Calculated properties

MoNb$_{7}$ (I4/mmm), tungsten replacing molybdenum (WMo), 1/4 substitution by r2SCAN => substitution energy 0.16 eV
Sn$_{6}$GaIn$_{8}$ (R-3), magnesium replacing indium (MgIn) (13-fold site), 1/16 substitution by PBEsol => substitution energy -0.26 eV
Rh$_{4}$Mo (C2/m), tungsten replacing molybdenum (WMo), 1/6 substitution by r2SCAN => substitution energy -0.05 eV
Al$_{4}$La$_{3}$Si$_{6}$ (P-3m1), barium replacing lanthanum (BaLa) (6-fold site), 1/12 substitution by HSE06 => substitution energy 1.00 eV
Sc2Ag3Ga2 (C2/m), Zn substituting for Ga, 1 in 8 by r2SCAN => substitution energy 0.32 eV
SnZnSb$_{2}$ (I-42d), phosphorus replacing tin (PSn), 1/8 substitution by HSE06 (remark: doubtful: it includes the strain energy of another functional's geometry) => substitution energy 1.42 eV
V$_{2}$Ba$_{3}$O$_{8}$ (R-3m), rubidium replacing barium ($\mathrm{Rb_{Ba}}$) (6-fold site), 1/6 substitution by OFR2 (remark: doubtful: it includes the strain energy of another functional's geometry) => substitution energy 5.25 eV
ScTe$_{2}$ (C2/m), indium replacing scandium (InSc), 1/10 substitution by HSE06 (remark: doubtful: the cells may differ in a second way, such as a distortion that only some of them made, so their differences needn't come from the stated change) => substitution energy 3.04 eV
NbTlBa$_{2}$O$_{6}$ (I4/m), indium replacing thallium (InTl), 1/4 substitution by r2SCAN => substitution energy -2.92 eV
RhPdBaGe$_{2}$ (I-4m2), indium replacing palladium (InPd), 1/5 substitution by r2SCAN => substitution energy 1.60 eV
Au$_{3}$Pt (P-6m2), cobalt replacing platinum (CoPt), 1/9 substitution by SevenNet-l3i5 (machine-learned potential) => substitution energy 0.73 eV
Sc$_{5}$O$_{2}$ (P-1), molybdenum replacing scandium (MoSc) (site 3 of 3), 1/20 substitution by PET-OMAD-S (machine-learned potential) => substitution energy 1.84 eV
Cr$_{2}$Mo (Fd-3m), tungsten replacing chromium (WCr), 1/16 substitution by PET-OMat-S (machine-learned potential) => substitution energy 0.53 eV
GaZnAg (I4mm), indium replacing zinc (InZn), 1/9 substitution by SOGGA11 (remark: doubtful: it includes the strain energy of another functional's geometry) => substitution energy 0.26 eV
Ga$_{4}$Zn$_{3}$ScLa$_{2}$ (C222), silver replacing zinc (AgZn) (4-fold site), 1/9 substitution by r2SCAN => substitution energy 0.26 eV
In$_{3}$CuAu$_{6}$ (R-3), palladium replacing gold (PdAu) (next to 5 Au, 1 Cu and 5 In), 1/24 substitution by r2SCAN+SOC (remark: doubtful: it includes the strain energy of another functional's geometry) => substitution energy -0.49 eV